DFT results

In-Ga-Zn oxide (amorphous, 2:1:3 metal atomic ratio), O atom (neighbours Ga at 1.87 Å (which has 5 O), Zn at 1.97 Å (4 O), In at 2.18 Å (6 O), In at 2.49 Å (6 O)), defect-free, quenched sample 6 | HSE06 ΔSCF on r2SCAN geometries (remark: not checked against measurements; a learned potential made the glass) | core-level O 1s binding-energy shift (relative to its element's mean in the defect-free film): -0.49 eV
metal-insulator-metal stack (monoclinic HfO₂(010), Mo(110) electrodes, O excess of 5.6 atoms/nm²), O atom (bonded to 4 Hf at 2.12 to 2.21 Å; 2.6 Å from the defect's centre; 4.2 Å into the monoclinic HfO2(010) from the electrode's outer plane) at N on O's site (4.5 Å into the monoclinic HfO2(010) from the electrode's outer plane) in a stack | LAK ΔSCF on r2SCAN geometries (remark: atoms' shifts narrowly missed their lab check; one small model of the interface; the shift's zero is unsure by a few tenths of an eV) | core-level O 1s binding-energy shift (relative to the mean line 3 to 5.5 Å from the metal in the monoclinic HfO2(010) without the defect): 0.09 eV